At the r²SCAN level, bcc chromium metal shows a second-order elastic constant C44 of 109.9 GPa, a polycrystalline Poisson's ratio ν (Hill average) of 0.285, a polycrystalline longitudinal elastic wave velocity vl of 7.880 km/s, a polycrystalline transverse sound velocity of 4.320 km/s and a Debye temperature ΘD from the average sound velocity of 641.0 K. Experiment gives Cr (Im-3m) a C44 of 99 GPa (bcc, 298 K), a Poisson's ratio of 0.21 (isotropic), a longitudinal speed of sound of 6622 m/s, or 6.622 km/s (bcc, polycrystal), a transverse speed of sound of 4.076 km/s (cubic, 0 K) and a Debye temperature of 600 K (bulk value).